Calculated properties

Formula & Functional & Pt-P distance to the leaving ligand in the reactant [Å] & Total Wiberg-Mayer bond order to the leaving ligand & Relaxed force constant of the bond that breaks [N/m] & Bader charge on the leaving ligand in the reactant [e] & Electronic dissociation energy to unrelaxed fragments [kJ/mol] \\
\hline
gas-phase reaction Pt(PF3)2 → Pt(PF3) + PF3 & PBE0-D3(BJ) & 2.188 & 0.71 & 219 & 0.16 & 217 \\
gas-phase reaction Pt(PF3)4 → Pt(PF3)3 + PF3 & PBE0-D3(BJ) & 2.226 & 0.57 & 206 & 0.12 & 191 \\